Simulation summary

According to r2SCAN + dilute-defect thermodynamics, Cu vacancy in CuAl (space group C2/m) (the 4i Cu site whose nearest neighbor is Al at 2.38 Å, cell with β = 125°) (remark: not checked against measurements) has an effective energy of formation of the defect at low temperature, stoichiometric crystal of 0.64 eV.
According to harmonic transition-state theory on r2SCAN+rVV10//rev-vdW-DF2, cyclo[C(CC)CHCH(O)CHCHCH](ads) + O(ads) → cyclo[C(CC)CCH(O)CHCHCH](ads) + OH(ads) on Mo(111) (remark: the same calculation in rev-vdW-DF2 missed its lab check on barriers) has a log10 k_fwd (s⁻¹ per site, unit coverages) at 200 °C of -3.8, a log10 k_fwd (s⁻¹ per site, unit coverages) at 300 °C of -0.9, a log10 k_fwd (s⁻¹ per site, unit coverages) at 400 °C of 1.2 and a log10(k_rev/s⁻¹) at 300 °C, per site at unit coverages of 1.4.
At the scalar-relativistic Hartree-Fock level, an isolated neutral Y–Hf atom pair (lowest electronic state found, relative to the separate atoms) (remark: not checked against measurements; lacks spin-orbit coupling, which matters here) shows an interaction energy at a separation of 1.8 Å of 8.908 eV, an interaction energy at a separation of 2 Å of 4.041 eV, an interaction energy at a separation of 2.2 Å of 1.873 eV and an interaction energy at a separation of 2.4 Å of 0.522 eV.
According to DD-r2SCAN, the Ti(Ga) defect in cubic GaP (in its lowest form at each charge) (remark: not checked against measurements) has a triply degenerate eigenvalue of the elastic dipole tensor (q = +1, E_F = E_v, > 0 for dilatation of the crystal) of 3.3 eV.
At the RPBE//rev-vdW-DF2 level, Ti(NH3)Cl2* dissociation to Ti(NH3)Cl* + Cl* on the TiN(100) surface exposing both N and Ti (remark: the top lies below the separated reactants or products) shows a forward activation barrier from the adsorbed reactant of 0.94 eV.
According to HSE06 on r2SCAN geometries, glide on (111) with slip vector 1/2[1-10] in C (space group Fd-3m) (in the shuffle set, with 2×10²⁰ free electrons per cm³) (remark: not checked against measurements) has an unstable SFE with both in-plane and out-of-plane relaxation of 9521 mJ/m².
At the transition-state theory on rev-vdW-DF2//r2SCAN+rVV10 level, the reaction [C6H17N2Si]* + CoCp(CO)2 → [C6H17N2Si]Co(C5H5)(CO)* + CO (CoCp(CO)2 = dicarbonyl(cyclopentadienyl)cobalt) at a full inhibitor layer of bis(dimethylamino)dimethylsilane (bound by SiMe2(NMe2)2 → SiC6H17N2* + ½ H2; 1.9 per nm²) on clean Ru(0001) surface (1.57 nm² cell, gas at 10 Pa) (remark: not checked against measurements; its electronic state is in doubt; with estimated vibrations) shows a log10(net TOF / s⁻¹) at 150 °C, without competing reactions of -19.8, a log10(net TOF / s⁻¹) at 250 °C, without competing reactions of -16.3 and a log10(net TOF / s⁻¹) at 350 °C, without competing reactions of -13.9.
At the B2GP-PLYP-D3(BJ)//ωB97X-D3(BJ) level, the gas-phase dissociative ionization e⁻ + Mo(O2CH)3 → Mo(O2CH)2⁺ + O2CH + 2 e⁻ (remark: not checked against measurements) shows a thermochemical onset at 0 K of 12.23 eV.